Computed values

When Zr3BeB5 (P-6m2) is calculated with r²SCAN, the V/N is 10.7 Å3/atom. We ran r2SCAN+U, quasi-harmonic to first order on BaMn2O3 (Immm) and found that its mean linear thermal expansivity α (r2SCAN+U, T = 300 K) is 12.2 ppm/K, its mean linear thermal expansion coefficient from 300 to 1000 K calculated with r2SCAN+U is 13.4 ppm/K, its Grüneisen γ (r²SCAN+U, 300 K) is 1.57 and its r2SCAN+U thermal pressure coefficient at 300 K is 3.97 MPa/K. We ran r2SCAN+rVV10 on the BeAlB4(010) surface (Cmcm) and found that its work function is 3.12 eV. We ran anisotropic Eliashberg theory in r2SCAN on W2Tc5Ge2 (I4/mmm) and found that its Tc (anisotropic Eliashberg, r2SCAN) is 8.5 K. We ran r²SCAN on BaAgScTe3 (Cmcm) and found that its ΔHf is -1.34 eV per atom. When Rb3CuAu3 (Cmcm) is calculated with r2SCAN, for the best-conducting or the mean polarisation, the lowest plasmon resonance energy (max-conductivity or avg. polarization) is 5.96 eV. We ran HSE06 on P2O3 (P21/c) and found that its theoretical bandgap is 4.41 eV. When W4O7 (Fd-3m) (temperature: 300) is calculated with r2SCAN+U (remark: without scattering by spins), the maximum directional κL at 300 K from the r2SCAN+U phonon Boltzmann transport equation is 20.19 W m⁻¹ K⁻¹, the average lattice thermal conductivity of the isotopically pure crystal at 300 K (BTE, r2SCAN+U) is 20.41 W m⁻¹ K⁻¹, the r2SCAN+U phonon thermal conductivity in the a direction at 300 K from Boltzmann transport theory is 20.19 W m⁻¹ K⁻¹, the κ_lat,b (300 K, BTE, r²SCAN+U) is 20.19 W m⁻¹ K⁻¹ and the r²SCAN+U Boltzmann transport lattice thermal conductivity κ_lat along [001] at 300 K is 20.19 W m⁻¹ K⁻¹. When the SiPF7(1-11) surface (P1) is calculated with r2SCAN+rVV10, the surface energy σ is 0.11 J/m2. When Ta2C (Pnnm) is calculated with r²SCAN, the calculated density is 15.02 g/cc, the energy relative to the most stable decomposition products is 44 meV per atom, the atomisation energy per atom is 8.50 eV per atom and the DOS at the Fermi level is 0.23 per eV per atom. As measured, Ta2C (P-3m1) has a density of 15.1 g/cm³ (298 K). As measured, Ta2C (hexagonal) has a cohesive energy of 8.58 eV per atom (atomization energy from thermochemical data at 298 K). We ran Meep, on r2SCAN+rVV10 with the gap of HSE06 on Sn16Te7O40 (P1) and found that its wire-grid polarizer extinction ratio at 193 nm is 22.1 dB and its transmission of the wire grid at 193 nm is 36 %. We ran r²SCAN on Ba2RuH6 (Fm-3m) and found that its V/N is 14.4 Å3/atom. We ran PBE0 on CsReO4 (F-43m) and found that its electronic contribution to the dielectric constant is 2.16, its frequency of the lowest-lying optic mode at the zone centre is -91 cm⁻¹ and its highest Γ-point phonon frequency including LO–TO splitting is 1033 cm⁻¹. We ran r²SCAN on CaPr3Ni4 (P-6m2) (remark: 4f moments left out; the magnetic order is undecided) and found that its highest magnetic moment on any atom is 0.38 μB, its magnetization is 0.00 T, its abs(P(EF)) is 0.00 % and its min(E_non-FM) − EFM is -3 meV per magnetic atom. We ran r²SCAN on D022 TaAl3 and found that its shear elastic modulus is 115 GPa and its E is 272 GPa. We ran r²SCAN on ScIn3S6 (R3) and found that its shear elastic modulus is 30 GPa and its E is 80 GPa.